Simulation summary

Crystal & Symmetry & Method & Remark & ΔH$_f$ [eV/atom] \\
\hline
CH$_4$ & I$\bar{4}$3m, No. 217 & rev-vdW-DF2 & - & -0.22 \\
MgCdTeSe & P4/mmm & HSE06 & doubtful: it includes the strain energy of another functional's geometry & -0.77 \\
C10H6Se2 & P-1 & LDA & doubtful: it includes the strain energy of another functional's geometry & 0.24 \\
ZrNbO$_4$ & Pmmm, No. 47 & PBEsol & - & -3.02 \\
PbSnSTe & R3m, No. 160 & r2SCAN & - & -0.43 \\
C50H48N6Se2 & P-1 & rVV10 & - & -0.03 \\
Tb$_2$Gd$_2$Fe$_3$C$_6$ & R$\bar{3}$m, No. 166 & PBE+U & - & 0.50 \\
ZrMn6GaPb5 & P-6m2 & PBEsol & not the ground state & 0.22 \\
TaMoSi3C5 & P3m1 & r2SCAN+rVV10 & doubtful: it includes the strain energy of another functional's geometry & -0.04 \\
Ti$_5$Ir & Cmmm, No. 65 & r2SCAN+D3(BJ)-ATM & - & -0.37 \\
In$_6$N$_2$P$_3$As & Cm, No. 8 & PBEsol & - & -0.04 \\
PbAg2IrF8 & P2/m & r2SCAN & - & -1.73 \\